Calculated properties

Al2GeMgN4 (I-42m) / r²SCAN / maximum longitudinal piezoelectric coefficient e_33*: 0.63 C/m2 / largest longitudinal piezoelectric charge coefficient: 2.0 pC/N / maximum shear piezoelectric coefficient d: 4.3 pC/N / magnitude of the hydrostatic piezoelectric coefficient d_h: 0.0 pC/N / maximum longitudinal g coefficient: 26.1 mV m/N / square of the maximum thickness-mode electromechanical coupling factor: 1.3 %
Cu2Co(AsO4)2 (P-1) / r2SCAN+U and HSE06 / vibrational frequency with the highest IR intensity: 702 cm-1 / integrated intensity of the strongest infrared absorption band: 1566 km/mol / combined IR intensity of all vibrational modes: 7157 km/mol / maximum polar-mode LO frequency ω_LO: 927 cm-1
Heusler Co2MnGa (Fm-3m) / r²SCAN / local magnetic moment on Co: 0.89 Bohr magnetons / local magnetic moment on Mn: 2.95 Bohr magnetons / local magnetic moment on Ga: -0.08 Bohr magnetons [experiment: ordered moment = 0.5 μB (L2_1, for Co), ordered moment = 3 μB (L21, for Mn)]
Ba2CuO8P2 (C2/m), at 300 kelvin / r²SCAN / Λ_median of heat-carrying phonons: 21 nm / median speed of heat-carrying phonons: 2.4 km s⁻¹ / median phonon scattering time for heat-carrying modes: 7.8 ps